DFT results

PtPdSi (F-43m), -1.5% uniaxial strain along [001] by PET-MAD-S 1.6 (machine-learned potential) (remark: without LO-TO splitting) => top zone-centre optical mode 316 cm-1
GeSi5 (Imm2) by Tersoff (force field) (remark: without LO-TO splitting) => top zone-centre optical mode 531 cm-1